{"compound": "Ca8ZnAg3", "space_group": "P422", "method": "PET-OMat-S (machine-learned potential)", "bulk modulus [GPa]": 27}
{"compound": "BeAlSiP3", "space_group": "Cc", "method": "PET-OMat-S+D3(BJ) (machine-learned potential)", "bulk modulus [GPa]": 93}
{"compound": "trigonal Na2ThSb2", "space_group": "P-3m1, #164", "method": "PET-OMat-S (machine-learned potential)", "bulk modulus [GPa]": 34}
{"compound": "Pt2CuAl", "space_group": "I4/mmm", "method": "DFT-PBEsol", "bulk modulus [GPa]": 221}
{"compound": "HfTiMo2", "space_group": "P4/mmm", "method": "PET-OMAD-S (machine-learned potential)", "bulk modulus [GPa]": 154}
{"compound": "cubic Ta3NbCo4Si4", "space_group": "P-43m, #215", "method": "SevenNet-0 (machine-learned potential)", "bulk modulus [GPa]": 210}
{"compound": "orthorhombic In2Ga3BSb6", "space_group": "Pmm2, #25", "method": "DFT-PBEsol", "bulk modulus [GPa]": 53}
{"compound": "rhombohedral WNi4", "space_group": "R-3m, #166", "method": "DFT-PBEsol", "bulk modulus [GPa]": 231}